DFT results

Crystal & System & Method & Mean Born charge of yttrium [e] & Mean Born charge of hafnium [e] & Mean Born charge of zirconium [e] & Mean Born charge of oxygen [e] \\
\hline
Y-doped monoclinic Hf0.5Zr0.5O2 (P21/c) with Y on 6.25% of cation sites and charge-compensating vacancies on 1.56% of O sites & film constrained in plane to the (001) net of the polar phase, biaxially strained by -1%, own lowest-energy orientation, alloy modeled by one Hf15Zr15Y2O63 SQS & r²SCAN+rVV10 & 3.92 & 5.14 & 5.23 & -2.59 \\